Simulation summary

bare C54-phase TiSi₂(001), tricarbonyl(trimethylenemethane)ruthenium adsorbed on a full inhibitor layer of acetic acid (bound by AcOH → C2H3O2* + H*; 3.2 per nm²), lateral cell area 1.57 nm², under 10 Pa of gas; transition-state theory on r²SCAN+rVV10 (remark: not checked against measurements; the slab has a lower form; with estimated vibrations); log10 of the equilibrium fractional coverage of the molecular (non-dissociated) precursor state at 250 °C, ignoring its reactions: -9.1
Ge in Fd-3m, slip by 1/6[11-2] on (111), glide set, hole-doped to 2×10²⁰ h⁺/cm³; PBEsol on r²SCAN geometries (remark: not checked against measurements); γ_us (normal relaxation only): 1459 mJ/m²; generalised stacking fault energy at complete slip, with relaxation restricted to the normal direction: 68.5 mJ/m²
baddeleyite-type HfO₂, substitutional Co impurity at the Hf site, total magnetic moment 3 μB for q = +2 and 2 μB for q = +1, metastable configuration at q = +1; HSE06 (remark: the same atoms are lower as another defect; the spin is unsure; the host also self-traps holes; such energies were too low in their lab check); vertical photoionisation energy for hole release from charge state +2: 1.36 eV
CoCp(CO)2 adsorbed on TiN(111), with a full layer of O in the places of the next N, molecularly adsorbed at 1.08 per nm²; r²SCAN+rVV10 (remark: an idealized termination); slab deformation energy: 0.01 eV; deformation energy of the adsorbate: 0.01 eV; interaction energy of adsorbate and substrate frozen in their adsorbed geometries: -0.63 eV; E_ads,nl (nonlocal dispersion part of the adsorption energy): -0.47 eV